| Compound | Case | Method | Remark | Result |
|---|---|---|---|---|
| the reaction TiI4* + Si* → TiI3* + SiI* on Si-terminated C54-TiSi2(111) | - | harmonic transition-state theory on RPBE//rev-vdW-DF2 | - | log10 of the reverse reaction rate per site in s⁻¹ at unit coverages and 300 °C 4.9 |
| Al(CH₃)₂Cl₂* → Al(CH₃)Cl₂* + CH₃* on Al/Co-terminated CoAl(110) | - | harmonic transition-state theory on r²SCAN+rVV10//rev-vdW-DF2 | the same calculation in rev-vdW-DF2 missed its lab check on barriers; the barrier may be too low, as DFT didn't follow the whole path; no saddle, as the path falls straight to the products; the slab's lower magnetic state isn't used | log10 of the reverse reaction rate per site in s⁻¹ at unit coverages and 300 °C 10.9 |
| the reaction H2* → 2 H* on Mo(110) precovered with 1.8 CH2CHCH2 per nm² | 1.12 nm² cell | harmonic transition-state theory on RPBE//rev-vdW-DF2 | - | log10 of the reverse reaction rate per site in s⁻¹ at unit coverages and 300 °C 4.0; log10(reaction probability per collision from the gas) at 300 °C, site blocking by the layer ignored -0.5 |
| MoO₂Cl₂* → MoO₂Cl* + Cl* on the Si-terminated tetragonal MoSi₂(112) surface | - | harmonic transition-state theory on RPBE//rev-vdW-DF2 | the surface itself rearranges | log10 of the reverse reaction rate per site in s⁻¹ at unit coverages and 300 °C -1.3 |
| the reaction Al(CH3CH(CH2)CH3)3Br* + TiBr3* → Al(CH3CH(CH2)CH3)2Br* + Ti(CH3CH(CH2)CH3)Br3* on Al-terminated γ-TiAl(110) | - | harmonic transition-state theory on r²SCAN+rVV10//rev-vdW-DF2 | the same calculation in rev-vdW-DF2 missed its lab check on barriers; the slab's lower magnetic state isn't used | log10 of the reverse reaction rate per site in s⁻¹ at unit coverages and 300 °C 0.5 |
| the reaction CH4* → CH3* + H* on Hf/N-terminated HfN(100) | - | harmonic transition-state theory on RPBE//rev-vdW-DF2 | the program warned about an electronic state | log10 of the reverse reaction rate per site in s⁻¹ at unit coverages and 300 °C -3.0 |
| reaction cyclo[CH(SiCl2)CHCHCHCH]* → (Cp)* + SiCl2* on Sc/Si-terminated ScSi(010) (axes c < a < b) | - | harmonic transition-state theory on RPBE//rev-vdW-DF2 | the saddle is mainly another motion than the bond's breaking; further bonds break past the saddle | log10 of the reverse reaction rate per site in s⁻¹ at unit coverages and 300 °C -2.0 |
| splitting of Si₃H₈* into SiH₃SiH₂* and SiH₃* on the Mo₃Si(110) surface with silicon as the outermost layer | - | harmonic transition-state theory on r²SCAN+rVV10//rev-vdW-DF2 | the same calculation in rev-vdW-DF2 missed its lab check on barriers; an adsorbate has partly split; an earlier saddle may be higher; it probably has a faster way to split | log10 of the reverse reaction rate per site in s⁻¹ at unit coverages and 300 °C -2.1 |